Simulation summary

CdIn2SnO6 in P-6m2 / r2SCAN / density of electronic states g(E) within roughly 0.2 eV on either side of the Fermi level 0.093 states/eV per atom